Computed values

An In atom (bonded to 6 O; 3.67 Å from the defect) at an O vacancy (charge +2; the missing O was bonded to 1 In, 1 Ga and 2 Zn; nearest metals In at 2.4 Å, Zn at 2.4 Å, Ga at 2.6 Å, Zn at 3.0 Å and Zn at 3.2 Å) in amorphous InGaZnO4 (cooled at 270 K/ps) was studied in LAK on r2SCAN geometries (remark: such values missed their lab check, which had only other elements; a learned potential made the glass), where its quadrupole coupling C_Q of ¹¹⁵In equals 97 MHz. An In atom (bonded to 6 O at 2.08 to 2.37 Å) in amorphous In-Ga-Zn-O (In:Ga:Zn = 10:1:1) (defect-free, quenched sample 1) was studied in DFT-r2SCAN (remark: such values missed their lab check, which had only other elements; a learned potential made the glass), where its quadrupole coupling C_Q of ¹¹⁵In equals -194 MHz and its field-gradient asymmetry η equals 0.69.